Calculations on a Ni-for-Cu substitution in IrCuIn4 (space group Fmmm, No. 69) (1 in 4) with DFT-HSE06 yield a DOS near EF (about ±0.4 eV) of 0.391 states/eV per atom.
Calculations on SrRhGe3 (space group I4mm) with DFT-r2SCAN yield a DOS near EF (about ±0.4 eV) of 0.367 states/eV per atom.
Calculations on a W-for-Nb substitution in Hf4NbC5 (space group I4/m, No. 87) (1 in 4) with DFT-r2SCAN yield a DOS near EF (about ±0.4 eV) of 0.217 states/eV per atom.
With optPBE-vdW, we obtain for a neutral Pt-on-Ti antisite defect (6-fold site) in Ti6PtGe2 (space group P-62m, No. 189) (27-atom cell) a DOS near EF (about ±0.4 eV) of 0.985 states/eV per atom.
With AM05, we obtain for Ta2NbWRu2 (space group Cmmm, No. 65) a DOS near EF (about ±0.4 eV) of 0.762 states/eV per atom.
Calculations on an Ag-for-Ru substitution (site 1 of 2) in Ru2IrCo3 (space group Amm2, No. 38) (1 in 12) with DFT-PBEsol yield a DOS near EF (about ±0.4 eV) of 1.331 states/eV per atom, a spin polarisation of the electronic states near the Fermi level of 2.42 %, a net spin magnetisation per cell of 12.78 μ_B and a maximum local spin moment of 1.046 μ_B.
With DFT-r2SCAN, we obtain for Sn substituting for Mg in SrMgIn2Al (space group I-4m2) (1 in 5) a DOS near EF (about ±0.4 eV) of 0.277 states/eV per atom.
Calculations on an As-for-Si substitution (9-fold site) in MgRh6Si4 (space group P-6m2, No. 187) (1 in 12) with DFT-HSE06 yield a DOS near EF (about ±0.4 eV) of 0.263 states/eV per atom.
With DFT-PBEsol, we obtain for Bi substituting for Sn in UAu2Sn (space group R-3m) (1 in 8) a DOS near EF (about ±0.4 eV) of 1.753 states/eV per atom, a net spin magnetisation per cell of 0.000 μ_B and a maximum local spin moment of 2.078 μ_B.
With r2SCAN+D4, we obtain for a neutral La-on-Sb antisite in La4GaSb (space group C2/c) (24-atom cell) a DOS near EF (about ±0.4 eV) of 1.040 states/eV per atom.
Calculations on a neutral As-site vacancy in PtPd8As2 (space group P-1, No. 2) (33-atom cell) with DFT-r2SCAN yield a DOS near EF (about ±0.4 eV) of 0.717 states/eV per atom.
With DFT-PBEsol, we obtain for an Ag substitutional (14-fold site) in tungsten (space group Pm-3n, No. 223) (6.25% Ag) a DOS near EF (about ±0.4 eV) of 0.528 states/eV per atom.
With DFT-PBEsol, we obtain for a Pd-for-Ti substitution in cubic titanium trialuminide (1 in 8) a DOS near EF (about ±0.4 eV) of 0.482 states/eV per atom.
With optB88-vdW, we obtain for LaIr2SnGe (space group P4/nmm, No. 129) a DOS near EF (about ±0.4 eV) of 0.588 states/eV per atom.
With r2SCAN+D3(BJ), we obtain for a Bi-for-Sn substitution (site 3 of 3) in NbSn3S7Se (space group P3m1, No. 156) (1 in 9) a DOS near EF (about ±0.4 eV) of 0.228 states/eV per atom.
With HISS, we obtain for an Ir-for-Pt substitution in fluorite-type PtSn2 (1 in 8) (remark: doubtful) a DOS near EF (about ±0.4 eV) of 0.222 states/eV per atom.
Calculations on Pd8InGa2 (space group Immm, No. 71) with optPBE-vdW yield a DOS near EF (about ±0.4 eV) of 0.412 states/eV per atom.
Calculations on SnPb2CdS4 (space group P4/mmm, No. 123) with DFT-r2SCAN yield a DOS near EF (about ±0.4 eV) of 0.105 states/eV per atom.
With optB86b-vdW, we obtain for VW3CN3 (space group P3m1) a DOS near EF (about ±0.4 eV) of 0.421 states/eV per atom.
Calculations on a Co-for-Pt substitution (site 2 of 5) in NbPt12Zn3 (space group P4/mmm, No. 123) (1 in 24) with DFT-PBEsol yield a DOS near EF (about ±0.4 eV) of 0.716 states/eV per atom, a spin polarisation of the electronic states near the Fermi level of -8.14 %, a net spin magnetisation per cell of 2.317 μ_B and a maximum local spin moment of 1.780 μ_B.
With DFT-r2SCAN, we obtain for infinite-layer LaNiO2 a DOS near EF (about ±0.4 eV) of 0.138 states/eV per atom, a spin polarisation of the electronic states near the Fermi level of 44.66 % and a maximum local spin moment of 0.894 μ_B.
With DFT-HSE06, we obtain for a Cd-for-Cu substitution in Sr3Ni4Cu4 (space group I-42m, No. 121) (1 in 12) a DOS near EF (about ±0.4 eV) of 0.206 states/eV per atom.
With DFT-PBEsol, we obtain for MnCo2Al (space group Fm-3m) a DOS near EF (about ±0.4 eV) of 0.712 states/eV per atom, a spin polarisation of the electronic states near the Fermi level of 68.13 % and a maximum local spin moment of 2.604 μ_B.
Calculations on a neutral Al-site vacancy (next to 12 Ti) in Ti8Al3 (space group C2/m, No. 12) (33-atom cell) with DFT-PBEsol yield a DOS near EF (about ±0.4 eV) of 1.132 states/eV per atom.